First-principles data

A W_Al center in AlN (charge 0, spin 3/2, about Cs symmetry, nucleus: N with 3 Al at 1.87 to 1.89 Å and 1 W at 2.00 Å, 2.0 Å from the atom with the most spin, mean of 2 alike) was studied in hybrid DFT (HSE06) (remark: the ground state is unsure), where its ¹⁴N HFC principal value Aii (lowest in magnitude) equals -0.95 MHz, its ¹⁴N A-tensor eigenvalue of intermediate magnitude equals 2.14 MHz, its A(¹⁴N) principal value (largest in magnitude) equals -2.43 MHz and its part of the ¹⁴N hyperfine constant a_iso due to core-electron spin polarization equals -0.99 MHz.